Computed values

| crystal | symmetry | case | functional | remark | result |
|---|---|---|---|---|---|
| niobium arsenide NbAs | I4₁md | self-supporting film (orientation (112), thickness 0.68 nm), asymmetric slab of 6 atomic layers, ordered N adlayer of 3.2 atoms/nm² on the Nb-terminated top surface, T = 300 K, transport along [1-10] | RPBE on rescaled r2SCAN geometries | not checked against measurements; functionals differ widely on its moments | G_ball/W (ΔEF = -0.2 eV) 1.20 G₀/nm; G_ball/W (ΔEF = -0.1 eV) 1.15 G₀/nm; G_ball/W (ΔEF = +0.1 eV) 1.62 G₀/nm; G_ball/W (ΔEF = +0.2 eV) 1.88 G₀/nm |
| substitutional F at the O site in a-InGaZnO with In:Ga:Zn = 1:3:2 | - | mean across sites | DFT-HSE06 | a learned potential made the glass; not checked against measurements | Fermi level, counted upwards from the conduction band minimum, at which the ion takes two electrons and parts into a neutral O vacancy and a distant ion (charge +1) 0.22 eV |
| reaction H₂O* + Cl* → HCl* + OH* on Ni/Si-terminated NiSi(010) (axes b < a < c) | - | - | rev-vdW-DF2 | not checked against measurements | ΔEr (each adsorbed species calculated separately) 0.51 eV |
| adsorbate-free rutile SnO₂(110) | - | recoil ejection of Sn from the surface, PKA: Sn with 5 Sn–O bonds to the surface, depth from topmost atom: 1.59 Å, E_PKA = 16.08 eV, direction: outward normal, cell: 1.29 nm², temperature: 0 K, one trajectory | r2SCAN molecular dynamics | - | local magnetic moment in the atomic spheres of the Sn at 89.61 fs 0.19 μB; local magnetic moment in the atomic spheres of the Sn at 110.61 fs 0.38 μB; local magnetic moment in the atomic spheres of the Sn at 134.61 fs 0.46 μB |
| gas-phase oxidative addition Ru(cymene) + PH3 → RuH(cymene)(PH2) | - | cymene: p-cymene | ωB97M-V//ωB97X-D3(BJ) (ωB97X-V for some structures) | this method missed its lab check on transition metals' reaction enthalpies | ΔrH(298 K) -211.6 kJ/mol; molar Gibbs energy change on reaction at 100 °C and a pressure of 1 bar -147.2 kJ/mol; molar Gibbs energy change on reaction at 200 °C and a pressure of 1 bar -129.6 kJ/mol; molar Gibbs energy change on reaction at 300 °C and a pressure of 1 bar -112.0 kJ/mol; molar Gibbs energy change on reaction at 400 °C and a pressure of 1 bar -94.6 kJ/mol |
| the aqueous cleavage of the Al-N bond of AlF2(H2O)-NHAl(OH)2(H2O) (a cluster model of AlN) by H3PO4 | - | 3 further explicit waters, etchant at 1 mol/L, a path on which the metal first binds the new group | ωB97M-V/SMD//B3LYP-D4 | this method missed its lab check; includes the metal's uptake of water; the metal may hold too few waters; forms with a further bridge, which can be much lower, were left out | ΔG of the reactant complex vs. separated reactants (25 °C) -29.6 kJ/mol; G_rel of the 1st TS (forming Al–O bond, 25 °C, zero at separated reactants) -15.5 kJ/mol; relative Gibbs energy ΔG of the intermediate (bond uncleaved, incoming non-water group bound to the metal, 25 °C, separated reactants as zero) -52.8 kJ/mol; ΔG of the product complex vs. separated reactants (25 °C) -109.9 kJ/mol |
| nickel silicide Ni₃Si | Pm-3m | interstitial Zn (Znᵢ) diffusion | DFT-r2SCAN | - | net atomic charge of Zn from Bader analysis, lowest-energy state 0.38 e; magnetic moment of Zn in the lowest-energy state 0.01 μB; defect relaxation volume in the ground state 21.7 Å3; shortest Zn-Ni distance in the lowest-energy state 2.47 Å; shortest Zn-Si distance in the lowest-energy state 2.63 Å |
| transition state 1 of the Si(OH)F₂-OSi(OH)₃ + H₂F₃⁻ reaction in water (Si–O scission, cluster model of SiO₂) | - | 3 further explicit waters, etchant at 1 mol/L, associative path; at this point: Si-F forms | B3LYP-D4/C-PCM | - | Si–O_LG distance (LG: leaving group) 1.609 Å; magnitude of the unstable-mode frequency 193 cm^-1; incipient Si–F bond length 2.277 Å; angle between the incoming and leaving groups at the reaction center 84 deg |
| short-circuited TiN(111)/Pca2_1-ZrO₂(001)/TiN(111) heterostructure with each electrode terminated by its Ti plane | - | 8 cation planes thick, rock-salt TiN strained to fit the film, abrupt single-domain model, polarization counted from cubic fluorite, with 1 O added for each outermost cation at its top interface, polarized away from the top interface | HSE06 band edges on the r2SCAN+rVV10 line-up | this method missed its lab check | conduction-band offset from the electrode Fermi level (P away from the interface) 1.72 eV; electron barrier Φe at the interface with positive bound polarization charge 0.97 eV; Φp (P pointing away from the interface) 3.85 eV; EF − EV at the interface that the polarisation points towards 4.60 eV |
| rhombohedral (R3m) InGaZnO₄ in which 6.25% of the Zn is replaced by La ([La] = 7.7×10²⁰ cm⁻³) | - | periodically doped crystal, Ga and Zn segregated by layer, neutral dopants, cell held at the pristine r2SCAN size and shape, no spin-orbit interaction | LAK on r2SCAN geometries | not checked against measurements | relative band velocity at EF (doped/undoped, with the dopant-array band-folding correction) 0.98; unfolded-band spectral weight at kF 97 %; projection of the band onto La atoms at the Fermi surface 0.6 %; pre-doping band weight on the replaced atom at EF 0.5 % |
| low-density a-InGaZnO₄ (ρ = 5.53 g/cm³) | - | O atom (neighbours In at 2.08 Å (which has 6 O), In at 2.12 Å (5 O), In at 2.22 Å (6 O)), defect-free quenched configuration #5, spectral broadening 1 eV, measured ZnO peak used as the energy calibration standard | r2SCAN with half a core hole | not checked against measurements; a learned potential made the glass | cross section at the 1st of 3 maxima in the O K-edge NEXAFS spectrum 1.25 Mb; O K-edge absorption cross section at the 2nd of 3 peaks 1.04 Mb; O K-edge absorption cross section at the 3rd of 3 peaks 0.55 Mb |
| MgO | Fm-3m | Ga on Mg's site next to Na on Mg's site, charge -1, spin 1/2, about C2v symmetry, nucleus: Mg with 6 O at 2.05 to 2.11 Å, 4.24 Å from the atom with the most spin, mean of 2 alike | PBEsol on HSE06 geometries | this charge is never the stable one | magnesium-25 quadrupole coupling constant eQV_zz/h -1.71 MHz; N↑ − N↓ in the atom's Voronoi cell 0.010 electrons |
| bare tetragonal SrTiO3(001), TiO2-ended | - | ordered monolayer of the phosphonic acid C18H39O3P (R-PO(OH)2 → RPO3H* + H*, R = octadecyl, H* on a surface anion), 3.3 molecules per square nanometre, with 1 in the computational cell | rev-vdW-DF2 | not checked against measurements | per-molecule reaction energy ΔEr (from the uncoated surface and gaseous reactant, ΔEr < 0 favorable) -4.57 eV; area-normalised energy of reaction between the uncoated substrate and the vapour (negative when exothermic) -15.1 eV/nm² |
| 4H-SiC | P6₃mc | Ti–Si complex (Ti(Si)–Si(C)), 4H polytype, charge -1, spin 1/2, on the quasi-cubic site of C and the quasi-cubic site of Si, about Cs symmetry, nucleus: Si with 3 C at 1.88 to 1.89 Å and 1 Si at 2.17 Å, 3.82 Å from the atom with the most spin, mean of 2 alike | DD-PBE0 on HSE06 geometries | - | N↑ − N↓ in the atom's Voronoi cell 0.008 electrons |
| amorphous In-Ga-Zn-O (In:Ga:Zn = 2:3:1) | - | O atom (bonded to 2 Ga and 2 Zn; to 1 In, 2 Ga and 1 Zn without the defect; 3.68 Å from the defect) at an O vacancy holding one H (charge -1; as H on metal; the missing O was bonded to 2 In, 1 Ga and 1 Zn; nearest metals In at 1.7 Å, Zn at 2.2 Å, Ga at 2.3 Å, In at 3.1 Å and Ga at 3.4 Å) | DFT-r2SCAN | not checked against measurements; a learned potential made the glass; it may ionize in a larger cell; metals trap two of the electrons, and in HSE06 such forms are almost never as stable as charge +1; without the cell's charged background, about 0.2 eV higher per unit of positive charge; with the core hole its sign may differ | O 1s BE shift (initial state only) vs. mean O BE of the defect-free film -0.37 eV; O 1s BE shift (initial state only, same atom, defective minus pristine) 0.25 eV |
| aqueous conversion of [Pb(C6H6O7)(H2O)5] (distorted pentagonal pyramidal, singlet, ligand bound by 1 carboxyl O, protonated at alcohol O and carboxyl O) to [Pb(C6H6O7)] (trigonal pyramidal, singlet, ligand bound by 1 alcohol OH and 2 carboxyl O, protonated at carboxyl O and coordinated alcohol O) | - | balanced by liquid water; ligand, in any protonation state: citrate | PBE0-D3(BJ)/SMD//B3LYP-D4 with no outer waters | not checked against measurements | Gibbs energy change under standard-state conditions at 25 °C -24.1 kJ/mol |
| interstitial O near the interface of amorphous HfO2 on amorphous InGaZnO4 | - | 4.5 Å into the amorphous InGaZnO4 from interface 2, bonded to 2 O at charge +2, bonded to 1 In + 2 Zn at charge -2 | DFT-r2SCAN | one site in one model; shallow levels aren't counted; the defect moves or rebonds away from this site; its depth differs with its charge | stable charge state at the a-InGaZnO₄ VBM 1 e; stable charge state with the Fermi level at the conduction band minimum of a-InGaZnO₄ -2 e |
| reaction AlH3(N(CH3)3)* → AlH2(N(CH3)3)* + H* on Ir(111) precovered with 3.1 acac per nm² | - | 1.61 nm² cell, acac: acetylacetonate | harmonic transition-state theory on RPBE//rev-vdW-DF2 | a bond is so stretched that an adsorbate may be little more than its pieces; the layer rearranges into a higher form than its reference, and a lower one may exist; an adsorbed state may be short-lived; it may split as it lands; the layer has a lower arrangement that the search missed; the search may have missed a lower arrangement of the layer; may be too fast, as any rise to the separated fragments isn't counted | log10 of the forward rate constant in s⁻¹ at 200 °C 11.2; log10 of the forward rate constant in s⁻¹ at 300 °C 11.6; log10 of the forward rate constant in s⁻¹ at 400 °C 11.9 |
| non-crystalline In-Zn oxide of metal composition In:Zn = 1:5 | - | O atom (bonded to 4 Zn; 2.60 Å from the defect) at interstitial H (charge -1; as a hydroxyl; nearest metals Zn at 2.4 Å, Zn at 2.4 Å, Zn at 2.5 Å, Zn at 2.6 Å and Zn at 2.6 Å) | DFT-r2SCAN | such values missed their lab check; a learned potential made the glass; it may ionize in a larger cell; metals trap two of the electrons, and in HSE06 such forms are almost never as stable as charge +1; includes a lasting rearrangement of the glass | oxygen-17 quadrupolar coupling C_Q 2.57 MHz; electric-field-gradient (EFG) asymmetry η 0.28 |
| amorphous In-Ga oxide (In:Ga = 1:2) | - | Ga atom (bonded to 6 O; 3.99 Å from the defect) at interstitial H (charge -1; as H on metal; nearest metals Ga at 1.5 Å, Ga at 1.9 Å, Ga at 2.8 Å, In at 3.0 Å and Ga at 3.1 Å) | DFT-r2SCAN | not checked against measurements; a learned potential made the glass; usually not the lowest form at this charge; without the cell's charged background, about 0.2 eV higher per unit of positive charge; with the core hole its sign may differ | Ga 1s BE shift (initial state only) vs. mean Ga BE of the defect-free film -0.40 eV; Ga 1s BE shift (initial state only, same atom, defective minus pristine) -0.14 eV |
| H_i in the interfacial region of HfSiO₄ on Si(001) | - | 0.1 Å into the Si from interface 1, the upper (001) face of Si against HfSiO4, bonded to 1 O at charge +1, bonded to 1 Si at charge -1 | DFT-HSE06 | one site in one model; includes a wider rearrangement of the stack; not converged with the cell's size; its depth differs with its charge; this method missed its lab check; includes rebonding | ΔQ between the relaxed geometries of charge states +1 and -1 12.1 amu^½ Å |
| F-adsorbed Cu(100) (θ = 1.0 F/nm², initially adsorbate-free surface) | - | 1.01 nm² slab cell | r2SCAN+rVV10 | - | no. of broken back bonds (whole cell) 0 |
| α-Al₂O₃(0001) after chlorination, bearing 5.1 terminal Cl and 5.1 bridging OH per nm² | - | reaction O-H* + Hf(NEtMe)4 → O-Hf(NEtMe)3* + HNEtMe (first ligand exchange), in-plane supercell area 1.37 nm² | r2SCAN+rVV10 | other bonds change too | Hf-O internuclear distance across the new bond in the optimized product structure 2.29 Å |
| rearrangement of Hf(NH₃)Cl₃* into Hf(HCl)(NH₂)Cl₂* on the Hf/N termination of HfN(100) | - | - | RPBE//rev-vdW-DF2 | - | barrier height from the adsorbed reactant to the transition state 1.65 eV |
| interstitial H near the interface of orthorhombic Hf0.5Zr0.5O2(100) on amorphous SiO2 | - | 2.3 Å into the orthorhombic Hf0.5Zr0.5O2 from interface 1, bonded to 1 O at charge +1, bonded to 1 Si at charge -1 | DFT-r2SCAN | one site in one model; one charge is only metastable; the H stays a proton, with its electrons on the stack's own atoms; its depth differs with its charge; the same calculation in HSE06 missed its lab check | Fermi energy, from the orthorhombic Hf₀.₅Zr₀.₅O₂ VBM, at which charge states +1 and 0 are equally stable 4.47 eV |
| CO/RhSi(011) (MnP-type, b < a < c setting, Si-terminated) with 3.8 Cl/nm² preadsorbed | - | slab cell with a surface area of 1.58 nm² | rev-vdW-DF2 | - | Bader charge on the adsorbate (net) -0.17 e; ΔWF on adsorption 0.03 eV; highest harmonic wavenumber of the adsorbate 1907 cm^-1 |
| monoclinic HfO₂ | - | Sc–F complex (Sc(Hf)–F(O)), ground-state structure at each charge state q | DFT-HSE06 | not checked against measurements | (+/0) defect level above the top of the valence band 0.24 eV; pressure coefficient of the (+1/0) transition level relative to the valence band maximum -4 meV/GPa; pressure coefficient of the (+1/0) transition level relative to the conduction band, as depth below the CBM 4 meV/GPa |
| WO3 | P21/c | Pt on W's site, with the pure elements as reservoirs | rev-vdW-DF2 with HSE06 band edges | not checked against measurements | midgap formation energy 9.24 eV; ground-state defect charge for EF − EV = Eg/2 -2 e |
| cubic Y₂O₃ | Ia-3 | substitutional Bi impurity at the Y site (Bi(Y)), Y site in a shell of 6 O, mean radius 2.28 Å, charge states +2 and +1 with net moments of 0 μB and 1 μB respectively | HISS | one charge is never the lowest (negative U); the host also self-traps holes; such barriers missed their lab check, and real ones can be far lower | classical barrier to hole trapping by the defect in charge state +1, from configuration-coordinate curves 0.26 eV; Marcus barrier for hole capture in charge state +1 0.20 eV |
| non-crystalline In-Ga oxide of metal composition In:Ga = 1:5 | - | O atom (bonded to 3 Ga at 1.87 to 2.15 Å), no defects, quench #7 | DFT-r2SCAN | such values missed their lab check; a learned potential made the glass | oxygen-17 quadrupolar coupling C_Q 3.10 MHz; electric-field-gradient (EFG) asymmetry η 0.72 |
| the reaction CH3OH* → CH3* + OH* on Ru(10-15) precovered with 1.8 (EtCp) per nm² | - | 1.69 nm² cell | harmonic transition-state theory on optB88-vdW//rev-vdW-DF2 | the same calculation in rev-vdW-DF2 missed its lab check on clean surfaces' barriers; only an estimate, as no saddle converged | log10 of the forward rate constant in s⁻¹ at 200 °C 9.0; log10 of the forward rate constant in s⁻¹ at 300 °C 9.6; log10 of the forward rate constant in s⁻¹ at 400 °C 10.1; log10 of the reverse reaction rate per site in s⁻¹ at unit coverages and 300 °C -2.9 |
| amorphous In-Ga-Zn-O (In:Ga:Zn = 2:1:2) | - | O atom (bonded to 2 In, 1 Ga and 1 Zn; 3.73 Å from the defect) at interstitial H (charge -1; as a hydroxyl; nearest metals Zn at 2.6 Å, Zn at 2.7 Å, In at 2.7 Å, Ga at 3.0 Å and Zn at 3.2 Å) | HSE06 on r2SCAN geometries | such values missed their lab check; a learned potential made the glass; it may ionize in a larger cell; metals trap two of the electrons, and in HSE06 such forms are almost never as stable as charge +1; includes a lasting rearrangement of the glass | oxygen-17 quadrupolar coupling C_Q -1.99 MHz |